Simulation summary

Crystal; Space group; System; Theory; Remark; Result
tetragonal ordered NiGa0.25Al0.75; P4/mmm, no. 123; -; GGA-PBEsol; -; "mean density of states in a window of roughly ±0.2 eV centred on EF 0.432 states/eV per atom; GH 70.93 GPa; E_VRH 187.4 GPa; elastic modulus C11 217.8 GPa; elastic modulus C12 154.2 GPa; elastic modulus C13 151.6 GPa"
tetragonal Ta2MoZn; P4/mmm, no. 123; -; GGA-PBEsol; -; "mean density of states in a window of roughly ±0.2 eV centred on EF 0.395 states/eV per atom; GH 91.83 GPa; E_VRH 239.5 GPa; elastic modulus C11 332.7 GPa; elastic modulus C12 153.3 GPa; elastic modulus C13 149.4 GPa"
tetragonal TiCu2Sb; P4/mmm, no. 123; -; GGA-PBEsol; -; "elastic modulus C13 89.90 GPa; elastic modulus C33 196.7 GPa; elastic modulus C44 67.82 GPa; Drude ħω_p (rms average over x, y and z) 4.298 eV; ab-plane unscreened plasma frequency 4.614 eV; intraband plasma energy for polarisation parallel to the c axis 3.582 eV"
Al2MoNi; Cmmm; -; GGA-PBEsol; -; "mean density of states in a window of roughly ±0.4 eV centred on EF 0.628 states/eV per atom; maximum phonon frequency at Γ (simulation cell) 347.4 cm^-1"
rhombohedral ordered Cd0.75Mg0.25S0.25Te0.75; R3m, no. 160; -; GGA-PBEsol; -; B0 43 GPa
tetragonal HfGaAl2; I4/mmm, no. 139; -; r²SCAN-L; -; enthalpy of formation -0.41 eV atom⁻¹
rhombohedral ordered Hg0.2Cd0.8S0.2Te0.8; R3m, no. 160; lattice parameters set to HgZn4STe4 values; HSE06; -; calculated smallest valence-to-conduction band gap at the same k-point 0.809 eV
cubic YZrF6; Fm-3m, no. 225; uniaxially strained by +1.5% along [110]; LDA; -; mean density of states in a window of roughly ±0.2 eV centred on EF 0.871 states/eV per atom
SrAl2S4; I422; -; r²SCAN; -; atomic volume 23.6 Å³/atom
monoclinic AuSbO4; C2/c, no. 15; -; GGA-PBEsol; without LO-TO splitting; highest phonon wavenumber at q = 0 (without LO–TO splitting) 689 cm^-1
cubic VCu; Pm-3m, no. 221; -; rSCAN; -; "mean density of states in a window of roughly ±0.2 eV centred on EF 0.790 states/eV per atom; ⟨vF⟩ 2.235 10⁵ m/s"
cubic Ti3Si; Pm-3n, no. 223; -; HSE06; -; calculated Eg 0.00 eV
tetragonal Pt3IrSi2; P-4m2, no. 115; -; HSE12s; -; mean density of states in a window of roughly ±0.2 eV centred on EF 0.114 states/eV per atom
KH2N; P21/m; -; GGA-PBEsol; -; "mean clamped-ion dielectric constant 2.781; direction-averaged n(0) 1.668"
rhombohedral MoPt3; R-3m, no. 166; -; LDA+SOC; -; mean density of states in a window of roughly ±0.2 eV centred on EF 0.911 states/eV per atom
trigonal Sr3Ti2HfO9; P-3m1, no. 164; -; MACE-MPA-0 (machine-learned potential); -; atomic volume 12.9 Å³/atom
SbSeO; I4/mmm; on the lattice of SbSO; r²SCAN; without LO-TO splitting; highest phonon wavenumber at q = 0 (without LO–TO splitting) 416 cm^-1
trigonal RbKCsRhH6; P3m1, no. 156; -; HISS+SOC; -; calculated Eg 3.41 eV
CsNa2Bi; Pmmn; at 6 GPa; HSE06; -; calculated Eg 1.06 eV
Hg2Zn3Se5; R3m; -; r²SCAN; -; "theoretical density 6.510 g cm⁻³; average nearest-neighbour interatomic distance 2.507 angstrom; cell length a 4.132 angstrom; cell length c 51.36 angstrom; mean Hg-site bond distance (CN = 4) 2.635 angstrom"
tetragonal ordered AuMg0.5Zn0.5; P4/mmm, no. 123; lattice parameters set to Au2AgZn values; r²SCAN; -; "average nearest-neighbour interatomic distance 2.782 angstrom; mean Mg-site bond distance (CN = 12) 2.903 angstrom"
KRbLaYTe2S2; P2/m; -; LDA; -; atomic volume 31.4 Å³/atom
tetragonal CaRhNiSn2; I-4m2, no. 119; -; SevenNet-l3i5 (machine-learned potential); -; atomic volume 21.5 Å³/atom
Ca2Mg3Pd; R-3m; -; GGA-PBEsol; -; room-temperature resistivity 14.4 micro-ohm cm